DFT results

Q: What does HSE06 ΔSCF on r2SCAN+rVV10 geometries give for a surface Al atom (bonded to F and 3 O, and to C of the adsorbate; 1.5 Å below the adsorbate-free surface's top heavy atom) beside intact adsorbed GaMe3 on amorphous Al2O3 surface with F at an areal density of 7.2 atoms/nm² (coverage = 0.90/nm2) (remark: its lab check passed, but had no case like this; one small patch, and a learned potential made the glass; the surface is metastable, as it has a lower form; its calibration, in a metal, may not carry over; at best metastable, as a reacted form is lower; a bond of the surface opens)?
A: The core-level Al 2p3/2 binding energy (from the vacuum level of the adsorbate-free surface, calibrated to one measured line) is 81.93 eV.